[r2SCAN on r2SCAN+rVV10 geometries] pristine AlN(10-10), C atom (in C6H16NSi; bonded to 3 H and C; C-C 1.53 Å) of reacted SiH3(NiPr2) (split into C6H16NSi (on Al and N) and H (on Al)), θ = 1.08 nm⁻² (remark: other products may be lower): ground-state q_Bader(C) = 0.00 e, QTAIM charge of C in the presence of the core hole, including the hole's charge = -1.11 e, change in adsorbate Bader electron population from the ground state to the core-hole state (overestimates electron transfer) = 0.14
[r2SCAN on r2SCAN+rVV10 geometries] α-cristobalite SiO2(101) surface with 4.9 single silanol groups per nm², C atom (in C6H16HfN2O; bonded to 3 H and C; one of 2 alike) of the adsorbed product of the step O-Hf(NEtMe)3* + O → O-HfO(NEtMe)2* + NEtMe (earlier: Hf(NEtMe)4 binds at O-H and loses NEtMe as HNEtMe), θ = 0.61 nm⁻² (remark: the product may have lower forms): ground-state q_Bader(C) = 0.03 e, QTAIM charge of C in the presence of the core hole, including the hole's charge = -1.09 e, change in adsorbate Bader electron population from the ground state to the core-hole state (overestimates electron transfer) = 0.08
[r2SCAN on r2SCAN+rVV10 geometries] bare 4H-polytype SiC(11-20), C atom (in CH3; bonded to 3 H, and to Si of the surface) of reacted GaMe3 (split into C2H6Ga (on C) and CH3 (on Si)), θ = 0.93 nm⁻² (remark: other products may be lower): ground-state q_Bader(C) = -0.79 e, QTAIM charge of C in the presence of the core hole, including the hole's charge = -1.42 e, change in adsorbate Bader electron population from the ground state to the core-hole state (overestimates electron transfer) = 0.23
[r2SCAN on r2SCAN+rVV10 geometries] clean amorphous Al2O3, C atom (in C2H5S; bonded to 2 H, C and S) of reacted EtSH (split into C2H5S (on Al) and H (on O)), θ = 0.90 nm⁻² (remark: one small patch, and a learned potential made the glass; other products may be lower): ground-state q_Bader(C) = -0.08 e, QTAIM charge of C in the presence of the core hole, including the hole's charge = -1.08 e, change in adsorbate Bader electron population from the ground state to the core-hole state (overestimates electron transfer) = 0.11
[r2SCAN on r2SCAN+rVV10 geometries] adsorbate-free Cu (111) facet, C atom (bonded to 3 H and C; 6.6 Å above the adsorbate-free surface's top heavy atom) of intact adsorbed Si(OEt)4, θ = 0.67 nm⁻²: ground-state q_Bader(C) = 0.06 e
[r2SCAN on r2SCAN+rVV10 geometries] Ta2O5 (amorphous, 4.7 surface OH per nm²), C atom (in C8H20N2OTa; bonded to 3 H and C; C-C 1.53 Å; one of 4 alike) of the adsorbed product of the step O-Ta(NtBu)(NEt2)2* + H2O → O-Ta(NtBu)(NEt2)(OH)* + HNEt2 (earlier: Ta(NtBu)(NEt2)3 binds at O-H and loses NEt2 as HNEt2), θ = 0.79 nm⁻² (remark: one small patch, and a learned potential made the glass; the surface is metastable, as it has a lower form; the product may have lower forms): ground-state q_Bader(C) = -0.03 e, QTAIM charge of C in the presence of the core hole, including the hole's charge = -1.09 e, change in adsorbate Bader electron population from the ground state to the core-hole state (overestimates electron transfer) = 0.07, full span of initial-state C 1s XPS shifts within the set of like atoms (highest − lowest) = 0.12 eV
[r2SCAN on r2SCAN+rVV10 geometries] pristine (-111) facet of m-ZrO2, C atom (in C12H29N3Ta; bonded to 3 H and C; C-C 1.52 Å; one of 6 alike) of reacted Ta(NtBu)(NEt2)3 (split into C12H29N3Ta (on O and Zr) and C4H10N (on Zr)), θ = 0.56 nm⁻² (remark: other products may be lower): ground-state q_Bader(C) = -0.01 e, QTAIM charge of C in the presence of the core hole, including the hole's charge = -1.08 e, change in adsorbate Bader electron population from the ground state to the core-hole state (overestimates electron transfer) = 0.12, full span of initial-state C 1s XPS shifts within the set of like atoms (highest − lowest) = 0.31 eV
[r2SCAN on r2SCAN+rVV10 geometries] bare GaAs(110), C atom (bonded to 2 H, C and Al, and to Ga of the surface) of intact adsorbed AlEt3, coverage 0.74 per nm² (remark: partly dissociated, with a bond stretched by over 18%): ground-state q_Bader(C) = -0.53 e, QTAIM charge of C in the presence of the core hole, including the hole's charge = -1.33 e, change in adsorbate Bader electron population from the ground state to the core-hole state (overestimates electron transfer) = 0.37
[r2SCAN on r2SCAN+rVV10 geometries] (111) surface of platinum with 25% of its fcc hollows occupied by oxygen in a 2×2 superstructure, C atom (in C2H3O; bonded to O and C, and to O of the surface) of reacted acetic acid (split into C2H3O (on O and Pt) and OH (on Pt)), θ = 0.94 nm⁻² (remark: other products may be lower): ground-state q_Bader(C) = 1.62 e, QTAIM charge of C in the presence of the core hole, including the hole's charge = 0.45 e, change in adsorbate Bader electron population from the ground state to the core-hole state (overestimates electron transfer) = 1.28
[r2SCAN on r2SCAN+rVV10 geometries] fluorinated (-111) surface of monoclinic HfO2 with 18.3 F atoms per nm², C atom (bonded to 3 H, and to Hf of the surface) of intact adsorbed AlMe3, θ = 0.76 nm⁻² (remark: the surface is metastable, as it has a lower form; partly dissociated, with a bond stretched by over 18%; at best metastable, as a reacted form is lower; a bond of the surface opens): ground-state q_Bader(C) = -0.56 e, QTAIM charge of C in the presence of the core hole, including the hole's charge = -1.34 e, change in adsorbate Bader electron population from the ground state to the core-hole state (overestimates electron transfer) = 0.26
[r2SCAN on r2SCAN+rVV10 geometries] Si(100)-(2×1), with one OH and one H on each dimer, and every OH on the same side of the row, C atom (in a molecule with no bond to the surface; bonded to 3 H and C) of intact adsorbed BuNH2, coverage 0.85 per nm² (remark: the surface is metastable, as it has a lower form): ground-state q_Bader(C) = -0.03 e, QTAIM charge of C in the presence of the core hole, including the hole's charge = -1.08 e, change in adsorbate Bader electron population from the ground state to the core-hole state (overestimates electron transfer) = 0.05
[r2SCAN on r2SCAN+rVV10 geometries] adsorbate-free W (110) facet, C atom (bonded to 3 C, and to W of the surface) of intact adsorbed (2,4-dimethylpentadienyl)(ethylcyclopentadienyl)ruthenium, θ = 0.88 nm⁻² (remark: partly dissociated, with a bond stretched by over 18%): ground-state q_Bader(C) = -0.16 e, QTAIM charge of C in the presence of the core hole, including the hole's charge = -1.05 e, change in adsorbate Bader electron population from the ground state to the core-hole state (overestimates electron transfer) = 0.84